Simulation summary

the reaction IrI* → Ir* + I* on Ir(111) / RPBE//rev-vdW-DF2 (remark: this method puts whole depositions too far uphill) / surface reaction energy ΔE, each adsorbate in its own cell: 0.58 eV